r2SCAN+D3(BJ) predicts that LaAgOSe (P4/nmm) has a lowest optical phonon frequency at Γ (imaginary shown as negative) of 45.36 cm^-1, an average electronic part of the relative permittivity of 6.766 and a directionally averaged long-wavelength refractive index of 2.601.

HSE06 gives Ca2BiSb2 (Immm) (-1.2% biaxial strain in the (100) plane) a lowest optical phonon frequency at Γ (imaginary shown as negative) of 52.04 cm^-1.

HISS+SOC predicts that Na2LiAlI4 (I4/mmm) has a lowest optical phonon frequency at Γ (imaginary shown as negative) of -91.32 cm^-1.

PBEsol predicts that Y2Ir2Cu (Immm) (-3% uniaxial strain along [010]) has a lowest optical phonon frequency at Γ (imaginary shown as negative) of 87.18 cm^-1.

r2SCAN predicts that Cs2KMoBrF5 (I4mm) (-1.5% biaxial strain in the (001) plane) has a lowest optical phonon frequency at Γ (imaginary shown as negative) of 49.30 cm^-1.

rVV10 predicts that LiYCl4 (C2/m) has a lowest optical phonon frequency at Γ (imaginary shown as negative) of 67.03 cm^-1.

r2SCAN predicts that TaCu3 (Fm-3m) has a lowest optical phonon frequency at Γ (imaginary shown as negative) of 159.3 cm^-1.

r2SCAN gives ordered Cs1.5Rb0.5S (P-4m2) (at 1 GPa) a lowest optical phonon frequency at Γ (imaginary shown as negative) of 43.98 cm^-1, an average electronic part of the relative permittivity of 3.291, a directionally averaged long-wavelength refractive index of 1.814 and an extraordinary minus ordinary refractive index of 0.000.